crystal  symmetry  case  functional  remark  result
wurtzite GaN  P63mc  Fe on Ga's site next to interstitial N, charge +1, spin 5/2, about C1 symmetry, nucleus: Ga with 4 N at 1.89 to 2.09 Å, 3.48 Å from the atom with the most spin  HSE06  a state with opposed spins is lower; not HSE06's ground state  ⁶⁹Ga quadrupolar coupling constant C$_{Q}$ 67.1 MHz; η$_{Q}$ 0.16; integrated spin magnetization in the atom's Voronoi volume 0.023 electrons; s-orbital spin population in the atom's PAW sphere 0.003 electrons; p contribution to the site's PAW-sphere spin magnetisation 0.017 electrons; N$_{d}$↑ − N$_{d}$↓ in the atom's PAW sphere 0.008 electrons
beta-gallium oxide  C2/m  Mo dopant on a Ga site ($\mathrm{Mo_{Ga}}$), charge +2, spin 1/2, on the Ga site with 6 O at a mean 2.00 Å, about Cs symmetry, nucleus: Ga with 4 O at 1.82 to 1.91 Å, 3.52 Å from the atom with the most spin, mean of 2 alike  HSE06  -  ⁶⁹Ga quadrupolar coupling constant C$_{Q}$ 24.1 MHz; η$_{Q}$ 0.26; integrated spin magnetization in the atom's Voronoi volume 0.001 electrons; p contribution to the site's PAW-sphere spin magnetisation 0.001 electrons